Q: What does GGA-PBEsol give for C5 Si3 (space group No. 215)?
A: The lattice constant a is 4.186 Å, the density is 3.267 g/cm³ and the mean distance to the nearest neighbour is 1.735 Å.